Computed values

crystal; case; functional; remark; E^f at E_F of the metal electrode, vs. F₂ molecules [eV]
interstitial fluorine in a stack of a-HfO₂ and a-SiO₂ between (001)-oriented TiN electrodes, enriched by 1.7 O atoms per nm²; 2.6 Å inside the electrode from interface 1 (with the amorphous HfO2), 8.6×10¹³ per cm²; LAK; "one site in one model; not checked against measurements"; 1.75